Simulation summary

With HSE06//r2SCAN+rVV10, we obtain for the reaction HF(g) → F(surface) + 1/2 H2(g) on single-layer MoS2 with 2.9 adsorbed F atoms per nm² (1.40 nm² supercell) (remark: not checked against measurements; a rebuilt layer, which a real surface needn't reach) a mean energy change of the reaction on going from zero to this coverage of 1.94 eV. With RPBE//r2SCAN+rVV10, we obtain for the reaction 1/2 H2(g) → H(surface) on Cu(111) surface carrying 4.6 adsorbed hydrogen atoms per nm², with no termination before adsorption (0.66 nm² supercell) (remark: r2SCAN+rVV10 missed its lab check) a mean energy change of the reaction on going from zero to this coverage of -0.07 eV and a mean reaction energy between 1.5 nm⁻² and this coverage of -0.08 eV. Calculations on the reaction HCl(g) → Cl(surface) + 1/2 H2(g) on initially clean Si(100)-p(2×2) with buckled dimers after adsorption of 13.5 Cl atoms per nm² (1.18 nm² supercell) with rev-vdW-DF2//r2SCAN+rVV10 (remark: r2SCAN+rVV10 missed its lab check on metals; a rebuilt layer, which a real surface needn't reach) yield a mean energy change of the reaction on going from zero to this coverage of -1.17 eV. Calculations on the reaction HF(g) → F(surface) + 1/2 H2(g) on initially bare Si0.5Ge0.5(100), with buckled dimers (p(2×2)), after adsorbing 3.3 F per nm² (1.23 nm² supercell) with rev-vdW-DF2//r2SCAN+rVV10 (remark: r2SCAN+rVV10 missed its lab check on metals; one random arrangement of the alloy) yield a mean energy change of the reaction on going from zero to this coverage of -1.68 eV. Calculations on the reaction O(surface) + 2 HCl(g) → 2 Cl(surface) + H2O(g) on initially bare monoclinic HfO2(-111), after replacing 5.3 O per nm² by 2 Cl each (1.31 nm² cell) with HSE06//r2SCAN+rVV10 (remark: not checked against measurements; a rebuilt layer, which a real surface needn't reach) yield a mean energy change of the reaction on going from zero to this coverage of -0.86 eV and a mean reaction energy between 3.1 nm⁻² and this coverage of -0.08 eV. Calculations on the reaction H2O(g) → O(surface) + H2(g) on Al(110) surface carrying 2.2 adsorbed oxygen atoms per nm², with no termination before adsorption (0.90 nm² supercell) with r2SCAN+rVV10 (remark: this method missed its lab check) yield a mean energy change of the reaction on going from zero to this coverage of -1.88 eV. Calculations on the reaction HBr(g) → HBr(surface, split or whole) on (0001) surface of α-Al2O3 with 5.1 HBr per nm² adsorbed on the clean surface (1.37 nm² supercell) with rev-vdW-DF2//r2SCAN+rVV10 (remark: not checked against measurements) yield a mean energy change of the reaction on going from zero to this coverage of -1.94 eV and a mean reaction energy between 2.9 nm⁻² and this coverage of -1.83 eV. Calculations on the reaction Cl(g) → Cl(surface) on initially bare β-Si3N4(10-10) surface at an adsorbed Cl coverage of 13.6 nm⁻² (1.32 nm² supercell) with HSE06//r2SCAN+rVV10 (remark: not checked against measurements; a rebuilt layer, which a real surface needn't reach) yield a mean energy change of the reaction on going from zero to this coverage of -2.06 eV. With HSE06//r2SCAN+rVV10, we obtain for the reaction Br(g) → Br(surface) on initially bare Ge(100), with buckled dimers (p(2×2)), after adsorbing 4.7 Br per nm² (1.28 nm² cell) (remark: r2SCAN+rVV10 missed its lab check on metals) a mean energy change of the reaction on going from zero to this coverage of -2.88 eV. Calculations on the reaction NH3(g) → N(surface) + 3/2 H2(g) on Mo(110) surface carrying 14.3 adsorbed nitrogen atoms per nm², with no termination before adsorption (0.84 nm² supercell) with r2SCAN+rVV10 (remark: this method missed its lab check; a rebuilt layer, which a real surface needn't reach) yield a mean energy change of the reaction on going from zero to this coverage of -0.45 eV. Calculations on the reaction HF(g) → F(surface) + 1/2 H2(g) on NiAl (110) surface, bare before adsorption, with 17.3 × 10¹⁴ F atoms/cm² adsorbed (0.92 nm² supercell) with r2SCAN+rVV10 (remark: this method missed its lab check; a rebuilt layer, which a real surface needn't reach) yield a mean energy change of the reaction on going from zero to this coverage of -1.65 eV. With rev-vdW-DF2//r2SCAN+rVV10, we obtain for the reaction O(surface) + F2(g) → 2 F(surface) + 1/2 O2(g) on F-substituted α-cristobalite SiO2(101) (4.9 F/nm² before substitution, 0.6 O/nm² removed, 2 F added per O removed) (1.63 nm² supercell) (remark: not checked against measurements) a mean energy change of the reaction on going from zero to this coverage of -3.71 eV. Calculations on the reaction HF(g) → HF(surface, split or whole) on fluorinated cubic bixbyite In2O3(111) (initial bridging F density 3.4 nm⁻²) at an adsorbed HF coverage of 4.5 nm⁻² (1.78 nm² supercell) with RPBE//r2SCAN+rVV10 (remark: not checked against measurements; a rebuilt layer, which a real surface needn't reach) yield a mean energy change of the reaction on going from zero to this coverage of -0.64 eV and a mean reaction energy between 3.4 nm⁻² and this coverage of -0.65 eV. Calculations on the reaction OH(surface) + HCl(g) → Cl(surface) + H2O(g) on hydroxylated anatase TiO2(001), with 4.7 terminal OH per nm², after replacing 4.7 OH per nm² by Cl (1.28 nm² cell) with rev-vdW-DF2//r2SCAN+rVV10 (remark: not checked against measurements) yield a mean energy change of the reaction on going from zero to this coverage of 0.02 eV and a mean reaction energy between 3.1 nm⁻² and this coverage of 0.12 eV. Calculations on the reaction O(surface) + 2 HBr(g) → 2 Br(surface) + H2O(g) on reconstructed, initially clean β-Ga2O3(010) slab with 2 Br substituted for each of 5.1 O atoms per nm² (1.37 nm² supercell) with HSE06//r2SCAN+rVV10 (remark: not checked against measurements; a rebuilt layer, which a real surface needn't reach) yield a mean energy change of the reaction on going from zero to this coverage of -1.72 eV and a mean reaction energy between 2.9 nm⁻² and this coverage of -0.87 eV. With rev-vdW-DF2//r2SCAN+rVV10, we obtain for the reaction OH(surface) + HCl(g) → Cl(surface) + H2O(g) on hydroxylated wurtzite ZnO(0001) with 5.6 bridging OH per nm², after replacing 1.8 OH per nm² by Cl (1.08 nm² supercell) (remark: not checked against measurements; a rebuilt layer, which a real surface needn't reach; the polar slab has an unscreened field) a mean energy change of the reaction on going from zero to this coverage of -1.09 eV and a mean reaction energy between 0.9 nm⁻² and this coverage of -1.05 eV. Calculations on the reaction HI(g) → I(surface) + 1/2 H2(g) on Ag(111) surface carrying 6.9 adsorbed iodine atoms per nm², with no termination before adsorption (0.86 nm² supercell) with rev-vdW-DF2//r2SCAN+rVV10 (remark: r2SCAN+rVV10 missed its lab check; a rebuilt layer, which a real surface needn't reach) yield a mean energy change of the reaction on going from zero to this coverage of -1.15 eV. With RPBE//r2SCAN+rVV10, we obtain for the reaction HF(g) → HF(surface, split or whole) on AlN(10-10), with one OH on each top Al and one H on each top N, after adsorbing 2.2 HF per nm² (0.93 nm² supercell) (remark: not checked against measurements; a rebuilt layer, which a real surface needn't reach; the starting surface has a lower form) a mean energy change of the reaction on going from zero to this coverage of -1.71 eV and a mean reaction energy between 1.1 nm⁻² and this coverage of -1.16 eV. Calculations on the reaction HBr(g) → HBr(surface, split or whole) on HBr-adsorbed InP(110) (surface density 0.7 HBr nm⁻², no preadsorbed species) (1.47 nm² supercell) with RPBE//r2SCAN+rVV10 (remark: r2SCAN+rVV10 missed its lab check on metals) yield a mean energy change of the reaction on going from zero to this coverage of -1.16 eV. Calculations on the reaction HF(g) → F(surface) + 1/2 H2(g) on W(110) surface carrying 10.6 adsorbed fluorine atoms per nm², with no termination before adsorption (0.85 nm² supercell) with rev-vdW-DF2//r2SCAN+rVV10 (remark: r2SCAN+rVV10 missed its lab check) yield a mean energy change of the reaction on going from zero to this coverage of -1.22 eV. Calculations on the reaction OH(surface) + HF(g) → F(surface) + H2O(g) on GaN(0001) surface with 3/4 ML OH and 1/4 ML H2O atop Ga, after substitution of F for 5.7 OH per nm² (1.05 nm² supercell) with rev-vdW-DF2//r2SCAN+rVV10 (remark: not checked against measurements; the polar slab has an unscreened field; the starting surface has a lower form) yield a mean energy change of the reaction on going from zero to this coverage of -0.23 eV and a mean reaction energy between 2.9 nm⁻² and this coverage of -0.18 eV. Calculations on the reaction 1/2 H2(g) → H(surface) on 4H-SiC(0001), with one H on each top Si atom, after adsorbing 4.1 H per nm² (0.98 nm² supercell) with HSE06//r2SCAN+rVV10 (remark: r2SCAN+rVV10 missed its lab check on metals; a rebuilt layer, which a real surface needn't reach; on the hexagonally stacked one of this polytype's two terraces) yield a mean energy change of the reaction on going from zero to this coverage of 0.41 eV and a mean reaction energy between 2.0 nm⁻² and this coverage of 0.12 eV.